Calculated properties

1. tetragonal Zr$_{2}$Ni$_{2}$Ge in P4/mbm, tetragonal: r²SCAN average Bader charge of Zr 1.53 e, average Bader charge of Ni -1.11 e, average Bader charge of Ge -0.84 e
2. orthorhombic CaAg$_{2}$ZrF$_{8}$ in Pmmm, orthorhombic: r²SCAN average Bader charge of Ag 0.82 e, average Bader charge of Ca 1.71 e, average Bader charge of Zr 2.90 e, average Bader charge of F -0.78 e